| crystal | symmetry | case | functional | remark | result |
|---|---|---|---|---|---|
| monoclinic ordered W0.5Mo0.5Se2 | Cm | pressure: 4 GPa | HSE06+D3 | - | lattice constant a 12.53 Å; lattice constant b 3.233 Å; lattice constant c 5.599 Å; density 8.822 g/cm³; mean distance to the nearest neighbour 2.495 Å; shortest distance from W to its first shell of neighbours 2.493 Å |
| tetragonal NaCuC2 | P4/mmm | biaxial ε_∥ = -1%, (110) plane | r2SCAN+D4 | doubtful | mean electronic relative permittivity 4.731; long-wavelength refractive index (mean over directions) 2.175 |
| tetragonal Mn2GaBi3 | P-4m2 | - | DFT-PBEsol | - | computed band gap 0.00 eV |
| tetragonal Hf2MoPt | P4/mmm | - | DFT (r2SCAN) | - | lattice constant a 3.338 Å; lattice constant c 6.473 Å; density 14.92 g/cm³; mean distance to the nearest neighbour 2.852 Å |
| tetragonal ordered Mg0.5Cd0.5Se | P-4m2 | - | B3PW91 | - | computed smallest direct gap 2.628 eV |
| tetragonal WCo2Ni | I4/mmm | - | hybrid DFT (HSE06) | - | volume 11.3 Å³/atom |
| orthorhombic W2Mo2Ru3Pt | Cmm2 | - | optB88-vdW | - | energy of formation -0.07 eV/atom |
| rhombohedral Pb2MgSnTe4 | R3m | biaxial ε_∥ = -1%, (11-20) plane | DFT (r2SCAN) | - | volume 31.8 Å³/atom |
| rhombohedral Ir6SnPb5 | R32 | - | DFT-PBEsol | - | longitudinal speed of sound in a polycrystal 3.725 km/s; transverse speed of sound in a polycrystal 1.800 km/s; elastic Debye temperature 220.2 K |
| monoclinic RbCdIrI4Cl2 | C2 | - | hybrid DFT (HSE06) | - | computed band gap 2.87 eV |
| rhombohedral MgSnTe2 | R-3m | pressure: 2 GPa | BLYP | - | density of states within about 0.2 eV of the Fermi level 0.025 states/eV per atom |
| K4Pd2S5O | Cm | - | DFT-PBEsol | doubtful | static permittivity 19.0 |